Computed values

[r2SCAN+rVV10] orthorhombic NaCHN4·H2O (Pmma): stiffness matrix element C11 = 36.2 GPa, stiffness matrix element C12 = 14.4 GPa, stiffness matrix element C13 = 9.7 GPa, stiffness matrix element C22 = 91.1 GPa, stiffness matrix element C23 = 31.1 GPa, stiffness matrix element C33 = 58.8 GPa
[DFT-r2SCAN] tetragonal CeCo9Si4 (I4/mcm): stiffness matrix element C11 = 270 GPa, stiffness matrix element C12 = 212 GPa, stiffness matrix element C13 = 117 GPa, stiffness matrix element C33 = 317 GPa, stiffness matrix element C44 = 80.0 GPa, stiffness matrix element C66 = 79.7 GPa